First-principles data

crystal, method, remark, result
melt-quenched amorphous (SiO2)0.936(P2O5)0.064, r²SCAN+rVV10, a learned potential made the glass; this method failed its lab check; its conductivities tend to be low, Allen-Feldman thermal conductivity (100 K) 0.468 W/(m K); Allen-Feldman thermal conductivity (150 K) 0.650 W/(m K); Allen-Feldman thermal conductivity (200 K) 0.777 W/(m K); Allen-Feldman thermal conductivity (250 K) 0.870 W/(m K); Allen-Feldman thermal conductivity (400 K) 1.04 W/(m K); Allen-Feldman thermal conductivity (500 K) 1.10 W/(m K)
melt-quenched amorphous (ZnO)0.8(SnO2)0.2, r²SCAN+rVV10, a learned potential made the glass; this method failed its lab check; its conductivities tend to be low, Allen-Feldman thermal conductivity (100 K) 0.464 W/(m K); Allen-Feldman thermal conductivity (150 K) 0.595 W/(m K); Allen-Feldman thermal conductivity (200 K) 0.682 W/(m K); Allen-Feldman thermal conductivity (250 K) 0.741 W/(m K); Allen-Feldman thermal conductivity (400 K) 0.830 W/(m K); Allen-Feldman thermal conductivity (500 K) 0.856 W/(m K)
melt-quenched amorphous In11Ge19Se70, r²SCAN+rVV10, a learned potential made the glass; this method failed its lab check; its conductivities tend to be low, Allen-Feldman thermal conductivity (600 K) 0.148 W/(m K)
non-crystalline titanium tantalum niobium barium oxide (Ti0.61Ta0.28Nb0.06Ba0.05O2.12), r²SCAN+rVV10, a learned potential made the glass; this method failed its lab check; its conductivities tend to be low, Allen-Feldman thermal conductivity (100 K) 0.403 W/(m K); Allen-Feldman thermal conductivity (150 K) 0.571 W/(m K); Allen-Feldman thermal conductivity (200 K) 0.696 W/(m K); Allen-Feldman thermal conductivity (250 K) 0.787 W/(m K); Allen-Feldman thermal conductivity (400 K) 0.939 W/(m K); Allen-Feldman thermal conductivity (500 K) 0.989 W/(m K)
"melt-quenched amorphous Si75N25 (at.%, density 2.549 g/cm³)", r²SCAN+rVV10, a learned potential made the glass; this method failed its lab check; its conductivities tend to be low, Allen-Feldman thermal conductivity (100 K) 0.436 W/(m K); Allen-Feldman thermal conductivity (150 K) 0.607 W/(m K); Allen-Feldman thermal conductivity (200 K) 0.712 W/(m K); Allen-Feldman thermal conductivity (250 K) 0.777 W/(m K); Allen-Feldman thermal conductivity (400 K) 0.870 W/(m K); Allen-Feldman thermal conductivity (500 K) 0.896 W/(m K)
melt-quenched amorphous (SiO2)0.462(La2O3)0.183(ZrO2)0.355, r²SCAN+rVV10, a learned potential made the glass; this method failed its lab check; its conductivities tend to be low, Allen-Feldman thermal conductivity (600 K) 0.792 W/(m K)
amorphous Hf65Al35 oxide, r²SCAN+rVV10, a learned potential made the glass; this method failed its lab check; its conductivities tend to be low, Allen-Feldman thermal conductivity (600 K) 1.01 W/(m K)
melt-quenched amorphous (HfO2)0.718(Ta2O5)0.282, r²SCAN+rVV10, a learned potential made the glass; this method failed its lab check; its conductivities tend to be low, Allen-Feldman thermal conductivity (100 K) 0.359 W/(m K); Allen-Feldman thermal conductivity (150 K) 0.487 W/(m K); Allen-Feldman thermal conductivity (200 K) 0.586 W/(m K); Allen-Feldman thermal conductivity (250 K) 0.661 W/(m K); Allen-Feldman thermal conductivity (400 K) 0.789 W/(m K); Allen-Feldman thermal conductivity (500 K) 0.832 W/(m K)
melt-quenched amorphous (PbO)0.5(ZrO2)0.5, r²SCAN+rVV10, a learned potential made the glass; this method failed its lab check; its conductivities tend to be low, Allen-Feldman thermal conductivity (600 K) 0.607 W/(m K)
amorphous Si51Al38P11 oxide, r²SCAN+rVV10, a learned potential made the glass; this method failed its lab check; its conductivities tend to be low, Allen-Feldman thermal conductivity (600 K) 1.16 W/(m K)
melt-quenched amorphous Sb44Se56, r²SCAN+rVV10, a learned potential made the glass; this method failed its lab check; its conductivities tend to be low, Allen-Feldman thermal conductivity (100 K) 0.156 W/(m K); Allen-Feldman thermal conductivity (150 K) 0.167 W/(m K); Allen-Feldman thermal conductivity (200 K) 0.171 W/(m K); Allen-Feldman thermal conductivity (250 K) 0.173 W/(m K); Allen-Feldman thermal conductivity (400 K) 0.176 W/(m K); Allen-Feldman thermal conductivity (500 K) 0.176 W/(m K)
amorphous La53Zr40Ge7 oxide, r²SCAN+rVV10, a learned potential made the glass; this method failed its lab check; its conductivities tend to be low, Allen-Feldman thermal conductivity (100 K) 0.413 W/(m K); Allen-Feldman thermal conductivity (150 K) 0.558 W/(m K); Allen-Feldman thermal conductivity (200 K) 0.657 W/(m K); Allen-Feldman thermal conductivity (250 K) 0.724 W/(m K); Allen-Feldman thermal conductivity (400 K) 0.823 W/(m K); Allen-Feldman thermal conductivity (500 K) 0.852 W/(m K)